First-principles data

ordered V$_3$Te$_{0.5}$Se$_{1.5}$ (#38)
functional: PET-OMat-S (machine-learned potential)
remark: doubtful: it includes the strain energy of another functional's geometry
mixing energy relative to V$_3$Te$_2$ and V$_3$Se$_2$ in the I4/mmm structure: -2.098 meV atom⁻¹